Simulation summary

MoP (molybdenum phosphide) [P-6m2], freestanding 0.65 nm (11-20) film, 4 layers of atoms, upper face decorated with ordered fluorine adatoms (5.6 nm⁻²), J ∥ [1-100], T = 300 K
functional: RPBE on rescaled r2SCAN geometries
remark: not checked against measurements; very sensitive to the Fermi level
width-normalized ballistic conductance at ΔEF = -0.2 eV: 2.38 G₀/nm
width-normalized ballistic conductance at ΔEF = -0.1 eV: 2.12 G₀/nm
width-normalized ballistic conductance at ΔEF = +0.1 eV: 0.929 G₀/nm
width-normalized ballistic conductance at ΔEF = +0.2 eV: 2.15 G₀/nm